First-principles data

Compound	Symmetry	System	Functional	Remark	Result	experiment
GdGa3O6	C2/m	-	MACE-MPA-0 (machine-learned potential)	-	volume 12.9 Å³ per atom	-
ordered PdGe$_{0.5}$Si$_{0.5}$	Pmc2$_{1}$	-1% uniaxial deformation along [001]	MACE-MPA-0 (machine-learned potential)	-	energy relative to the unstrained cell 0.673 meV/atom; uniaxial stress, positive in tension -1.393 GPa	-
MoReTe4	P-6m2	-	DFT (PBE)	-	magnetic moment 0.10 μB per atom	-
CaCdH$_{4}$O$_{4}$	-	two-dimensional crystal	DFT (PBE)	-	electron affinity 1.75 eV	-
CaF2	P42/mnm	-	PBE+D3(BJ)	doubtful: it includes the strain energy of another functional's geometry	formation energy -3.94 eV per atom	CaF2 (Fm-3m): formation enthalpy = -1215 kJ/mol (298.15 K)
RbPb2PBr2	P-6m2	-	DFT (PBE)	doubtful: the gap is so narrow that the bands may be inverted	electron effective mass 0.17 electron masses	-
CoPt2Ni2Si4	P3m1	+1% uniaxial strain along [0001]	SevenNet-0 (machine-learned potential)	-	volume 14.1 Å³ per atom	-
In2Cu	Fm-3m	-0.8% uniaxial strain along [001]	DFT-LDA	-	density of states within about 0.2 eV of the Fermi level 0.324 states/eV per atom; mean Fermi velocity 12.97 10⁵ m/s; energy relative to the unstrained cell 0.493 meV/atom; uniaxial stress, positive in tension -0.997 GPa	-
Fe$_{3}$Sn	Fm$\bar{3}$m	-	WC	-	density of states within about 0.2 eV of the Fermi level 0.852 states/eV per atom; mean Fermi velocity 3.306 10⁵ m/s; spin polarisation near the Fermi level -31.61 %; largest spin moment on one atom 2.535 μB	Fe3Sn (D0_19, P63/mmc): ordered moment = 2.27 μB (for Fe, 77 K)
Ga$_{2}$MgS$_{2}$Se$_{2}$	C2	-	HSE06@PBE	-	computed band gap 3.23 eV	-
InGaN2	Pmc21	-0.5% uniaxial strain along [001]	DFT (PBE)	-	energy relative to the unstrained cell 0.296 meV/atom	-
zinc-blende GaAs	F-43m	-	optB88-vdW	-	shear modulus (Hill average) 37.56 GPa; Young's modulus (Hill average) 92.86 GPa; elastic constant C11 93.65 GPa; elastic constant C12 41.19 GPa; elastic constant C44 47.77 GPa; Poisson's ratio (Hill average) 0.236	shear modulus = 48.8 GPa (zincblende, isotropic polycrystal average), Young's modulus = 120 GPa (zincblende), C11 = 118.77 GPa (zincblende, single crystal, 298 K, adiabatic), C12 = 53.4 GPa (zincblende), C44 = 59.4 GPa (zincblende, single crystal, pure), Poisson's ratio = 0.24